DFT results

InAl2Sb3 (space group P3m1), neutral Al vacancy (site 2 of 2), 24-atom cell, from the pure elements / DFT (PBEsol) (remark: doubtful) / formation energy E_f: 2.2 eV
Al2LaLuO6 (space group Imm2) / MACE-MPA-0 (machine-learned potential) / formation energy per atom: -3.4 eV atom⁻¹
ordered Ge0.5Si0.5O2(010) surface (space group P21/c), 8.6 Å slab / rigid-ion Morse (force field) / specific surface energy: 1.9 J m⁻²
In7Pt3 (space group Im-3m) / r2SCAN+rVV10 (remark: doubtful) / density of states within about 0.4 eV of the Fermi energy: 0.271 states/eV per atom